DFT results

## the reaction TaH* + H* → Ta* + H2* on Si-terminated TaSi2(10-12)
r2SCAN+rVV10//rev-vdW-DF2 results
remark: the same calculation in rev-vdW-DF2 missed its lab check; the surface itself rearranges
activation energy relative to the separately adsorbed reactants: 1.29 eV

## gas-phase reaction BF3 → BF2 + F
a collision-limit estimate on CCSD(T)//PBE0-D3(BJ) with Lindemann falloff results
remark: not checked against measurements
log₁₀ k_ub (s⁻¹), upper bound at T = 300 °C and p(N₂) = 100 Pa: -50.8

## tetragonal Hf₀.₅Zr₀.₅O₂ in P42/nmc with Al at 12.5% and Ce at 6.25% of the cation sites and O vacancies at 3.12% of the O sites for charge neutrality, stress-free, one quasi-random Hf13Zr13Al4Ce2O62 cell
DFT (LDA) results
remark: the same calculation in r2SCAN+rVV10 missed its lab check; the tetragonal cell is distorted, and is tetragonal only on average
mean static dielectric constant at fixed strain: 27.7
lowest principal clamped static permittivity ε^S: 21.3
middle eigenvalue of the static dielectric tensor at fixed strain: 28.6
maximum principal value of the clamped static dielectric tensor (constant strain): 33.3

## gas-phase reaction CoCp(C2Me2)(CO) → CoCp(CO) + butyne, C2Me2: 2-butyne, butyne: 2-butyne
ωB97M(2)//PBE0-D3(BJ) results
remark: this method missed its lab check; far from the other functionals
bond dissociation enthalpy (BDE) at 298 K: 238.3 kJ/mol

## hcp Ru in P63/mmc, Cu migration by the vacancy mechanism, path: the lowest for long-range travel, on Ru's site, paired with a vacancy of Ru
RPBE results
diffusion barrier: 1.92 eV

## antimony on Si sites in the B20 CoSi(001) / Ti-terminated TiN(111) coincidence interface, one solute atom per 1.15 nm², matched at 6:15 surface cells, rotated by 0°, TiN strained by 1.5% and -2.4%
DFT (r2SCAN) results
remark: not checked against measurements; an idealized interface, with no sites tried inside the TiN; the host has moments that may be an artifact; the interface was relaxed in a higher electronic state; the conductor would break within itself first
fracture-surface segregation energy of a substitutional solute relative to bulk CoSi, solute on the CoSi side (negative if bound): -3.09 eV

## first transition state in the aqueous cleavage of the Si-O bond of Si(CH2SiH3)(OH)2-OSiH3 (a cluster model of a low-k film or a silane's monolayer) by H3PO4, 3 further explicit waters, etchant at 1 mol/L, associative path; at this point: Si-O forms
ωB97M-V/SMD//B3LYP-D4 results
bond order (Wiberg) of the Si–O linkage to the departing fragment: 0.63
net atomic charge of the silicon centre from intrinsic atomic orbitals: 1.79 e
IAO partial charge of the leaving oxygen atom: -1.03 e
Si-O Wiberg bond order (forming bond): 0.24

## gas-phase dissociative electron attachment e⁻ + IrCp(C2H4)2 → Ir(C2H4)2⁻ + Cp
ωB97M-V//ωB97X-D3(BJ) results
remark: not checked against measurements
thermodynamic threshold energy at 0 K: 3.05 eV

## gaseous SnFI2⁻, singlet, anion of: fluorodiiodotin
ωB97X-D3(BJ) results
energy of zero-point vibrations: 0.072 eV

## 4H-SiC(0001), with one H on each top Si atom, after adsorbing 4.1 H per nm², 0.98 nm² cell
r2SCAN+rVV10 results
remark: a rebuilt layer, which a real surface needn't reach; on the hexagonally stacked one of this polytype's two terraces
back bonds broken per computational cell: 5

## a-GaZnO (Ga:Zn = 1:5), Zn atom (bonded to 4 O; 3.73 Å from the defect) at an O vacancy holding one H (charge +1; as H on metal; the missing O was bonded to 2 Ga and 1 Zn; nearest metals Ga at 1.7 Å, Zn at 1.8 Å, Ga at 3.0 Å, Zn at 3.5 Å and Zn at 3.5 Å)
DFT (r2SCAN) results
remark: such values missed their lab check; a learned potential made the glass; includes a lasting rearrangement of the glass
electric quadrupole interaction constant C_Q(⁶⁷Zn): -17.4 MHz
electric-field-gradient (EFG) asymmetry η: 0.47

## gas-phase dissociation Hf(NEt2) → Hf + NEt2
PBE0-D3(BJ)//ωB97X-D3(BJ) results
remark: not checked against measurements; an atom's spin-orbit lowering may be too small
0 K bond dissociation energy: 3.84 eV

## V_O near the interface of orthorhombic Hf₀.₅Zr₀.₅O₂ with its (100) face on amorphous SiO₂, 0.6 Å into the amorphous SiO2 from interface 1, total charge +1, reaction: H in the O vacancy → the vacancy + H on a nearby anion
HISS results
remark: one path at one site in one model; not checked against measurements
forward activation energy: 2.51 eV
activation energy for the reverse reaction, E_a,r: 0.44 eV
reaction energy (negative = exothermic): 2.07 eV

## non-crystalline In–Ga–Zn oxide with [In]:[Ga]:[Zn] = 1:1:4, hydroxyl's O at interstitial H (charge +1)
r2SCAN with half a core hole results
remark: such values missed their lab check; a learned potential made the glass; some sites include a lasting rearrangement of the glass
site-averaged O K-edge onset shift ΔE_onset for O bonded to 1 Ga and 2 Zn (3 sites, relative to the same atom in the defect-free cell): 1.90 eV
site-averaged O K-edge onset shift ΔE_onset for O bonded to 1 In and 2 Zn (4 sites, relative to the same atom in the defect-free cell): 2.08 eV
shift of the onset of the O K-edge absorption (relative to the same atom without the defect, mean over the 3 sites where it's bonded to 3 Zn): 2.04 eV
O K-edge XAS center-of-mass shift vs. the same atom with no defect (avg. of 15 sites): 1.39 eV
minimum signed shift among 15 sites of the O K-edge NEXAFS centroid from that of the same atom in the defect-free cell: 0.92 eV
change in centroid energy of an atom's O K-edge absorption on introducing the defect, highest of 15 sites: 1.86 eV

## orthorhombic Pca2_1 Hf₀.₅Zr₀.₅O₂ with Gd and Sc on 3.12% and 3.12% of the cation sites and compensating V_O on 1.56% of the O sites, stress-free, one quasi-random Hf15Zr15GdScO63 cell
DFT (r2SCAN) results
remark: not checked against measurements
ε_∞ (mean): 4.83

## gaseous SnF2(NH2)⁺, cation of: amidodifluorotin
ωB97M-V//ωB97X-D3(BJ) results
remark: a structure keeps a stray imaginary mode
lowest-energy spin multiplicity: 1

## outward diffusion of N at the W(110) surface, the most weakly bound atom of an adsorbed layer of 5.3 N atoms/nm² (3 per cell), with the others left on the surface, from its most stable site 2.15 to 4.3 Å deep to that up to 2.15 Å deep
RPBE + harmonic transition-state theory on rescaled rev-vdW-DF2 geometries and vibrations results
remark: not checked against measurements
decadic logarithm of the 200 °C rate coefficient in s⁻¹: 0.8
decadic logarithm of the 300 °C rate coefficient in s⁻¹: 3.0
decadic logarithm of the 400 °C rate coefficient in s⁻¹: 4.4

## bare CoSi₂(111) slab whose topmost trilayer is Si–Co–Si, Br atom (bonded to Si and Co of the surface) of reacted HBr (split into Br (on Co and Si) and H (on Co)), coverage 0.91 per nm²
r2SCAN+rVV10 results
remark: other products may be lower
Br–Si(surf) bond length: 2.35 angstrom
Br–Co(surf) bond length: 2.52 angstrom
vertical offset Δz from the highest non-H atom of the pre-adsorption surface: 1.9 angstrom

## amorphous In-Ga-Zn oxide (In:Ga:Zn = 1:3:6), In atom (bonded to 5 O; 3.33 Å from the defect) (the higher in coupling of 2 such) at an O vacancy holding one H (charge -1; as H on metal; the missing O was bonded to 2 In, 1 Ga and 1 Zn; nearest metals In at 2.0 Å, Zn at 2.0 Å, Ga at 2.5 Å, In at 2.6 Å and Zn at 3.1 Å)
HSE06 on r2SCAN geometries results
remark: such values missed their lab check, which had only other elements; a learned potential made the glass; the structure isn't a minimum in HSE06; metals trap two of the electrons, and in HSE06 such forms are almost never as stable as charge +1; includes a lasting rearrangement of the glass
QCC C_Q for In-115: 242 MHz

## wurtzite-structured Al₀.₆₇Sc₀.₃₃N(0001) thin film with boron-terminated TiB₂(0001) top and bottom electrodes shorted together, 8 cation planes thick, ordered alloy with zigzag chains of the rarer cation, AlB2-type TiB2 strained to fit the film, abrupt single-domain model, planes counted from the interface that the polarization points away from
r2SCAN+rVV10 results
remark: not checked against measurements; the electrode is strained by up to 6.8%; an electrode reconstructed
mean cation Bader charge q_Bader in cation plane 1: 2.23 e
mean cation Bader charge q_Bader in cation plane 2: 2.23 e
mean cation Bader charge q_Bader in cation plane 3: 2.23 e
mean cation Bader charge q_Bader in cation plane 4: 2.23 e
mean cation Bader charge q_Bader in cation plane 5: 2.23 e
mean cation Bader charge q_Bader in cation plane 6: 2.22 e

## 8-cation-layer free-standing (100) slab of NaCl-type MgO (Fm-3m), at -2% biaxial strain, bare
r2SCAN+rVV10 results
remark: not checked against measurements
specific surface energy (mean of both faces, relative to the equally strained crystal): 1.19 J m-2
energy relative to the bulk rock salt (Fm-3m) phase without strain: 175.1 meV per cation
energy of the equally strained crystal that it was cut from relative to the bulk rock salt (Fm-3m) phase without strain: 18.3 meV per cation
magnitude of the vacuum-level offset between the two faces: 0.00 eV

## planar-constrained hexagonal h-AlN with 25% of the cations replaced by Mg and 12.5% by Ta, clamped to the wurtzite phase's (0001) plane at +3% biaxial strain, one quasi-random Al30Mg12Ta6N48 cell
r2SCAN+rVV10 results
remark: not checked against measurements
energy referenced to the wurtzite film: 49.7 meV per formula unit

## interstitial O in amorphous InGaZnO4, at a site where it rests at charge 0 as a peroxide ion, with O bonded to Zn at 1.97 Å, Zn at 2.02 Å, In at 2.52 Å, and O bonded to Ga at 1.92 Å, In at 2.23 Å
HSE06 (relaxed in HSE06) results
remark: a learned potential made the glass; not checked against measurements, and a related check on crystals missed; one site in one model
(−2/0) charge transition level above the VBM: 1.70 eV

## non-crystalline In–Ga–Zn oxide with [In]:[Ga]:[Zn] = 2:1:2, O atom (bonded to 3 In and 1 Zn; 2.98 Å from the defect) at interstitial H (charge +1; as a hydroxyl; nearest metals Zn at 2.4 Å, Zn at 2.5 Å, In at 2.8 Å, Ga at 3.0 Å and In at 3.1 Å)
DFT (r2SCAN) results
remark: such values missed their lab check; a learned potential made the glass
C_Q(¹⁷O): -3.31 MHz
electric-field-gradient (EFG) asymmetry η: 0.78